DFT results

At the harmonic transition-state theory on RPBE//rev-vdW-DF2 level, the reaction Ru(C2H5)Cp(CO)2* → Ru(cyclo[CCHCHCHCH])(C2H5)(CO)2* + H* on Ru(10-15) precovered with 11.8 H per nm² (1.69 nm² surface supercell) (remark: only an estimate, as no saddle converged; may be too fast, as any rise to the separated fragments isn't counted) shows a log10 of the reactive sticking coefficient at 300 °C, neglecting site blocking by the layer of -18.4.

At the harmonic transition-state theory on r2SCAN+rVV10//rev-vdW-DF2 level, MoO2Cl2* → MoO2Cl* + Cl* on Mo-precovered, Si-terminated Mo3Si(110) (17.7 Mo/nm²) (1.35 nm² surface supercell) (remark: the same calculation in rev-vdW-DF2 missed its lab check on clean surfaces' barriers; may be too fast, as any rise to the separated fragments isn't counted) shows a log10 of the reaction probability per incident gas molecule at 300 °C of 0.0.

According to harmonic transition-state theory on RPBE//rev-vdW-DF2, the reaction Mo(CH2CHCHCH2)3* → Mo(CH2CHCHCH2)2(CH2CHCCH2)* + H* on Mo(110) precovered with 9.1 NH per nm² (1.75 nm² cell) (remark: the layer has a lower arrangement that the search missed; any barrier to entering the layer is left out; may be too fast, as any rise to the separated fragments isn't counted) has a log10 of the reactive sticking coefficient at 300 °C, neglecting site blocking by the layer of -15.5.

At the harmonic transition-state theory on rev-vdW-DF2 level, H2O2* → 2 OH* on CH2CHCH2-precovered Ir(111) (2.9 CH2CHCH2/nm²) (1.03 nm² surface supercell) (remark: this method missed its lab check on clean surfaces' barriers; any barrier to entering the layer is left out) shows a log10 of the reactive sticking coefficient at 300 °C, neglecting site blocking by the layer of 0.0.

At the harmonic transition-state theory on rev-vdW-DF2 level, TiBr4* → TiBr3* + Br* on Si-terminated C54-TiSi2(111) with 5.9 I/nm² preadsorbed (1.36 nm² surface supercell) (remark: this method missed its lab check on clean surfaces' barriers; the layer has a lower arrangement that the search missed; the layer rearranges into a higher form than its reference, and a lower one may exist; any barrier to entering the layer is left out; only an estimate, as no saddle converged; may be too fast, as any rise to the separated fragments isn't counted) shows a log10 of the reactive sticking coefficient at 300 °C, neglecting site blocking by the layer of -3.2.

At the harmonic transition-state theory on r2SCAN+rVV10//rev-vdW-DF2 level, the reaction Rh(acac)(cod)* → Rh(CH3C(O)CHC(CH2)O)(cod)* + H* on Rh(111) precovered with 23.5 B per nm² (1.57 nm² cell, acac: acetylacetonate, cod: 1,5-cyclooctadiene) (remark: the same calculation in rev-vdW-DF2 missed its lab check on clean surfaces' barriers; the layer has a lower arrangement that the search missed; the surface itself rearranges; the search may have missed a lower arrangement of the layer; the slab's lower magnetic state isn't used; may be too fast, as any rise to the separated fragments isn't counted) shows a log10 of the reaction probability per incident gas molecule at 300 °C of 0.0.

At the harmonic transition-state theory on rev-vdW-DF2 level, the elementary step Al(CH3)2Cl* → Al(CH3)Cl* + CH3* on CoAl(110) (Al/Co termination) precovered with 6.6 CH3 per nm² (0.91 nm² surface supercell) (remark: this method missed its lab check on clean surfaces' barriers; the barrier may be too high, as the path starts above the reactants' lowest state; the saddle has no imaginary mode on a rigid slab; may be too fast, as any rise to the separated fragments isn't counted) shows a log10 of the reactive sticking coefficient at 300 °C, neglecting site blocking by the layer of -10.7.

According to harmonic transition-state theory on RPBE//rev-vdW-DF2, the reaction Ni(CH2CHCH2)(Cp)* → Ni(CH2CHCH2)* + (Cp)* on Ni/Si-terminated NiSi(111) precovered with 5.2 Cl per nm² (1.16 nm² surface supercell) (remark: the saddle has no imaginary mode on a rigid slab; the layer rearranges into a higher form than its reference, and a lower one may exist; the search may have missed a lower arrangement of the layer; DFT didn't follow the whole path; may be too fast, as any rise to the separated fragments isn't counted) has a log10 of the reactive sticking coefficient at 300 °C, neglecting site blocking by the layer of -25.1.

According to harmonic transition-state theory on r2SCAN+rVV10//rev-vdW-DF2, the reaction Si3H8* → SiH3SiH2* + SiH3* on Ru/Si-terminated CsCl-type RuSi(110) precovered with 7.2 Cl per nm² (0.97 nm² cell) (remark: the same calculation in rev-vdW-DF2 missed its lab check on clean surfaces' barriers; the surface itself rearranges; the layer rearranges into a higher form than its reference, and a lower one may exist; any barrier to entering the layer is left out; only an estimate, as no saddle converged) has a log10 of the reactive sticking coefficient at 300 °C, neglecting site blocking by the layer of 0.0.

According to harmonic transition-state theory on r2SCAN+rVV10//rev-vdW-DF2, SiH2I2* → SiHI2* + H* on Br-precovered, Si-terminated TaSi2(10-12) (7.9 Br/nm²) (1.53 nm² surface supercell) (remark: the same calculation in rev-vdW-DF2 missed its lab check on clean surfaces' barriers; the layer has a lower arrangement that the search missed; the surface itself rearranges; the layer rearranges into a higher form than its reference, and a lower one may exist; may include a further rebuilding of the surface; the barrier may be far too high, as the top wasn't joined to the reactant; no saddle, as the path falls straight to the products) has a log10 of the reactive sticking coefficient at 300 °C, neglecting site blocking by the layer of -21.0.

At the harmonic transition-state theory on RPBE//rev-vdW-DF2 level, the reaction SiHCl3* → SiCl3* + H* on Si-terminated tetragonal WSi2(112) precovered with 14.5 Si per nm² (1.24 nm² cell) (remark: the search may have missed a lower arrangement of the layer) shows a log10 of the reaction probability per incident gas molecule at 300 °C of -11.2.

According to harmonic transition-state theory on RPBE//rev-vdW-DF2, Co(CO)3(NO)* → Co(CO)3* + NO* on Co/Si-terminated CoSi(100) with 13.7 Si/nm² preadsorbed (1.17 nm² surface supercell) (remark: the surface itself rearranges; may be too fast, as any rise to the separated fragments isn't counted) has a log10 of the reaction probability per incident gas molecule at 300 °C of -4.7.

At the harmonic transition-state theory on optB88-vdW//rev-vdW-DF2 level, the reaction TaI5* → TaI4* + I* on Al-terminated Al3Ta(110) precovered with 7.2 CH3 per nm² (1.4 nm² surface supercell) (remark: the same calculation in rev-vdW-DF2 missed its lab check on clean surfaces' barriers; the layer has a lower arrangement that the search missed; the layer rearranges into a higher form than its reference, and a lower one may exist; any barrier to entering the layer is left out; only an estimate, as no saddle converged; may be too fast, as any rise to the separated fragments isn't counted) shows a log10 of the reactive sticking coefficient at 300 °C, neglecting site blocking by the layer of -1.1.

According to harmonic transition-state theory on rev-vdW-DF2, the reaction Ti(N(CH3)2)2Cl2* → Ti(CH3NCH2)(N(CH3)2)Cl2* + H* on Al-terminated γ-TiAl(110) precovered with 7.3 Cl per nm² (1.37 nm² surface supercell) (remark: this method missed its lab check on clean surfaces' barriers; the layer has a lower arrangement that the search missed; the barrier may be too high, as the path starts above the reactants' lowest state; the surface itself rearranges; counts from the reactant's rearranged layer; the top may be too high, as its layer is in a higher form than the reactant's; the search may have missed a lower arrangement of the layer; may include a further rebuilding of the surface; the layer is metastable; the barrier may be too low, as DFT didn't follow the whole path; any barrier to entering the layer is left out; may be too fast, as any rise to the separated fragments isn't counted) has a log10 of the reactive sticking coefficient at 300 °C, neglecting site blocking by the layer of -8.3.

According to harmonic transition-state theory on optB88-vdW//rev-vdW-DF2, the reaction SiH3CH3* → CH3* + SiH3* on Si-terminated tetragonal MoSi2(112) precovered with 5.6 I per nm² (1.24 nm² cell) (remark: the same calculation in rev-vdW-DF2 missed its lab check on clean surfaces' barriers; the barrier may be far too high, as the path may not begin at the reactant's lowest pose; the surface itself rearranges; the layer rearranges into a higher form than its reference, and a lower one may exist; the search may have missed a lower arrangement of the layer) has a log10 of the reactive sticking coefficient at 300 °C, neglecting site blocking by the layer of -21.7.